Computed values

At the DFT (r2SCAN) level, Ti3C2 (P-3m1) shows a crystallographic density Dx of 4.612 g/cc, a mean distance to the closest neighbouring atom of 2.097 angstrom, an a of 3.088 angstrom, a c-axis length of 7.308 angstrom and an average distance from the Ti site to its first coordination shell of 2.136 angstrom.
According to rVV10, C10H8N2O2Se (P-1) has a crystallographic density Dx of 1.865 g/cc, a mean distance to the closest neighbouring atom of 1.213 angstrom, an a of 4.539 angstrom, a unit-cell parameter b of 6.918 angstrom, a c-axis length of 15.47 angstrom and an average distance from the Se site to its first coordination shell of 1.701 angstrom.
According to DFT (r2SCAN), SrBaO2 (P4/mmm) has a crystallographic density Dx of 5.505 g/cc, a mean distance to the closest neighbouring atom of 2.684 angstrom, an a of 3.800 angstrom, a c-axis length of 5.368 angstrom and an average distance from the Sr site to its 6 nearest neighbors of 2.686 angstrom.
At the DFT-PBEsol level, B2 cobalt monosilicide (collinear AFM, moments changing sign from one (110) plane to the next) shows a crystallographic density Dx of 6.890 g/cc and a mean distance to the closest neighbouring atom of 2.390 angstrom. When CoSi (cubic, P213) is measured, the density is 6.6 g/cm³.
At the DFT-PBEsol level, ScCd2LiTe4 (I-42m) shows a crystallographic density Dx of 4.901 g/cc, a mean distance to the closest neighbouring atom of 2.763 angstrom, an a of 6.467 angstrom and an average distance from the Sc site to its 4 nearest neighbors of 2.774 angstrom.
At the hybrid DFT (HSE06) level, Ga4Y3N7 (R3m) shows a crystallographic density Dx of 6.628 g/cc, a mean distance to the closest neighbouring atom of 2.237 angstrom, an a of 3.221 angstrom, a c-axis length of 53.85 angstrom and an average distance from the Y site to its 6 nearest neighbors of 2.344 angstrom.
According to DFT (r2SCAN), CaLaGaPb (Amm2) has a crystallographic density Dx of 6.272 g/cc, a mean distance to the closest neighbouring atom of 3.056 angstrom, an a of 4.422 angstrom, a unit-cell parameter b of 4.754 angstrom, a c-axis length of 11.48 angstrom and an average distance from the Pb site to its 2 nearest neighbors of 2.883 angstrom.
According to r2SCAN+D3(BJ), TiBr2I2 (Cmmm) has a crystallographic density Dx of 4.752 g/cc, a mean distance to the closest neighbouring atom of 2.569 angstrom, an a of 8.479 angstrom, a unit-cell parameter b of 9.717 angstrom, a c-axis length of 3.915 angstrom and an average distance from the Ti site to its 6 nearest neighbors of 2.672 angstrom.
According to hybrid DFT (HSE06), Ti2Tl2O7 (C2/m) has a crystallographic density Dx of 6.427 g/cc, a mean distance to the closest neighbouring atom of 1.892 angstrom, an a of 6.618 angstrom, a unit-cell parameter b of 9.321 angstrom, a c-axis length of 5.259 angstrom and an angle between the a and c axes of the conventional cell of 100.9 deg.
According to DFT (r2SCAN), calcium pyrophosphate (C2/m) has a crystallographic density Dx of 2.940 g/cc, a mean distance to the closest neighbouring atom of 1.672 angstrom, an a of 6.874 angstrom, a unit-cell parameter b of 9.127 angstrom, a c-axis length of 4.659 angstrom and an angle between the a and c axes of the conventional cell of 100.8 deg. In the lab, Ca2P2O7 (phase not stated) shows a density of 3.09 g/cm³ (288 to 298 K).
At the DFT (r2SCAN) level, MnHf2 (I4/mmm) shows a crystallographic density Dx of 12.80 g/cc, a mean distance to the closest neighbouring atom of 2.720 angstrom, an a of 3.202 angstrom, a c-axis length of 10.42 angstrom and an average distance from the Hf site to its 14 nearest neighbors of 3.073 angstrom.
At the DFT (r2SCAN) level, palladium monosilicide (P63/mmc) (at 3 GPa) shows a crystallographic density Dx of 7.266 g/cc, a mean distance to the closest neighbouring atom of 2.492 angstrom and a smallest separation between any palladium atom and another atom of 2.492 angstrom. Measurements on PdSi (Pnma) at ambient pressure find a density of 7.69 g/cm³.